Computed values

OH-terminated α-cristobalite SiO2(101) with 4.9 OH nm⁻² as single silanols, reaction O-InEt2* + H2O → O-InEt(OH)* + C2H6 (co-reactant's ligand exchange; following O-H* + InEt3 → O-InEt2* + C2H6; the grafted In is bonded to one O and one OH of the surface), in-plane supercell area of 1.63 nm² by rev-vdW-DF2//r²SCAN+rVV10 (remark: r2SCAN+rVV10 missed its lab check on barriers) -> barrier height ΔE‡ referenced to the adsorbed reactant state 1.03 eV, E(TS) − E(separated reactants) 0.36 eV, E_a,rev (from adsorbed products) 0.99 eV